Simulation summary

According to HSE06 ΔSCF on r²SCAN+rVV10 geometries, a surface Hf atom (bonded to 6 O, and to N of the adsorbate; 0.9 Å below the adsorbate-free surface's top heavy atom; one of 2 alike) beside intact adsorbed Sn(NMe2)4 on bare (-111) surface of monoclinic HfO$_2$ (at a coverage of 0.76/nm²) (remark: its lab check passed, but had no case like this; its calibration, in a metal, may not carry over; less sure for a transition metal in a compound) has a core-level Hf 4f7/2 binding energy (from the vacuum level of the adsorbate-free surface, calibrated to one measured line) of 21.34 eV.